Computed values

Q: What does WC give for half-Heusler TaFeSb in F-43m (+0.5% biaxial strain in the (001) plane) (remark: doubtful)?
A: The electron effective mass m* is 0.34 mₑ.

Task: estimate the GFN1-xTB (tight binding) result for Ag4FCl3 in P4/mmm (+0.5% biaxial strain in the (110) plane).
Answer: electron effective mass m* 0.92 mₑ

Task: estimate the MS2 result for monoclinic TeMoN3F3 in Cm (remark: doubtful).
Answer: electron effective mass m* 1.95 mₑ

Q: What does DFT (r2SCAN) give for orthorhombic MgCd3Se4 in Amm2 (-1.5% axial strain in the [100] direction)?
A: The electron effective mass m* is 0.13 mₑ.